DFT results

- TaWV2Ge2 [P4mm]: DFT (PBEsol) (remark: doubtful: the cell and its end members may not have kept one structure) alloy formation enthalpy from the P4/nmm parent compounds TaVGe and WVGe 5.228 meV per atom